Electrons in BaPdAs2 (Cmcm) was studied in HSE06 + SOC, where its maximum power factor per unit relaxation time (PF/τ) at 600 K equals 0.0043 ×10¹⁰ W/(m K² s) and its maximum power factor per unit relaxation time (PF/τ) at 900 K equals 0.73 ×10¹⁰ W/(m K² s).

Within DFT (r2SCAN), PdSrF6 (R-3, no. 148) is found to have an αe of 8.86, a Fröhlich electron-phonon coupling parameter for holes of 9.45 and a ⟨ħω_LO⟩ of 36 meV.